Computed values

Compound & Case & Method & Remark & Adsorption energy before reaction, E(adsorbed) − E(separated) [eV] & Reaction energy from separated reactants to separated products [eV] & Reaction energy from separated reactants to adsorbed products, before desorption [eV] & Desorption energy of the gas-phase product [eV] \\
\hline
α-cristobalite SiO2(101) terminated by 4.9 non-geminal single silanol groups per nm² & reaction O-SiMe2(NMe2)* + H → O-SiMe(NMe2)* + CH4 (ligand's removal by a hydrogen atom; following O-H* + SiMe2(NMe2)2 → O-SiMe2(NMe2)* + HNMe2; the grafted Si is bonded to one O of the surface), A = 1.63 nm² per surface cell & HSE06-D3(BJ)//r2SCAN+rVV10 & not checked against measurements & -0.02 & -0.57 & -0.77 & 0.20 \\